Calculated properties

| formula | symmetry | case | method | remark | electron affinity [eV] | experiment |
|---|---|---|---|---|---|---|
| (010) FeB-type lanthanum monosilicide surface | - | 4.0 Å film | DFT-r2SCAN | - | 2.23 | - |
| (100) tetragonal hafnium(IV) oxide surface | - | 7.2 Å film | DFT-PBE | - | 2.09 | HfO2 (phase not stated): electron affinity = 2.5 eV |
| (110) tetragonal zircon bismuth vanadium tetraoxide surface | - | 5.2 Å film | vdW-DF | - | 4.48 | - |
| alpha-MgCl2 | R-3m | sheet, 1 layer | r2SCAN+D4 | - | 1.60 | - |
| (112̄0) InGaAs₂ surface | P3m1, no. 156 | 8.4 Å film | r2SCAN+D4 | - | 3.92 | - |
| (110) tetragonal AISe surface | - | 6.4 Å film | rev-vdW-DF2 | - | 4.51 | - |
| Bi4Te3S3 | - | sheet | DFT-HSE06 | - | 4.96 | - |
| BiInS3 | - | sheet | DFT (LDA) | doubtful | 4.97 | - |
| zirconium disulphide (ZrS₂) | P2₁/c, no. 14 | (010) slab, 6.3 Å film | PBE0@PBE | - | 2.71 | - |
| In₂Ga₄SeS₅ | - | Zn_Ga defect (site 1 of 4) in a sheet, 1 in 12 | DFT-PBEsol | - | 5.57 | - |
| Sr2MgB2S6 | C2/m | (100) surface, 14.5 Å film | DFT-PBEsol | - | 2.99 | - |
| (112̄0) GaAlP₂ surface | P3m1, no. 156 | 5.8 Å film | DFT-r2SCAN | - | 4.47 | - |
| SnPtSe₄ | P2/m, no. 10 | two-dimensional crystal, 1 layer | PBE+D3(BJ) | - | 4.62 | - |
| In₆Se₅S | Cm, no. 8 | two-dimensional crystal, 2 layers | HSE06@PBE | doubtful | 4.44 | - |
| (010) SnHfS₃ surface | Pnma, no. 62 | 3.7 Å film | DFT (LDA) | - | 4.47 | - |
| (010) HfSnO₄ surface | Cmmm, no. 65 | 13.6 Å film | HSE06@PBE | - | 5.06 | - |